formula & space group & case & method & result \\
\hline
SiGe & P3̄m1 & +3% biaxial strain in the (0001) plane, other dimensions held & PET-OMat-S (machine-learned potential) & E_strain 21.72 meV atom⁻¹; half-trace of the in-plane stress tensor (compression negative) 4.912 GPa \\
molybdenum (Mo) & Im3̄m & +2.25% shear strain between [110] and [001] & spline MEAM (force field) & E_strain 2.418 meV atom⁻¹; shear stress 2.178 GPa \\